- Mg5Zn2In (Fmmm): r2SCAN meta-GGA density of states N(E) averaged over approximately EF ± 0.4 eV 0.366 states/eV per atom
- Sr2YS3 (P-3m1), neutral Y vacancy, 24-atom cell: r2SCAN meta-GGA density of states N(E) averaged over approximately EF ± 0.4 eV 0.172 states/eV per atom